First-principles data

Q: What does WC give for Ti3Pd3GeSi2 (space group Imm2) (remark: doubtful: it includes the strain energy of another functional's geometry)?
A: The formation energy is -0.67 eV per atom.

Task: estimate the optB88-vdW result for CoFe4Hf (space group F-43m) (remark: doubtful: it includes the strain energy of another functional's geometry).
Answer: formation energy -0.12 eV per atom

Task: estimate the RPA@r2SCAN result for ScRhH6 (space group R-3m).
Answer: formation energy -0.18 eV per atom

Q: What does r2SCAN+D3(BJ) give for Al2Se5 (space group C2/m)?
A: The formation energy is -0.67 eV per atom.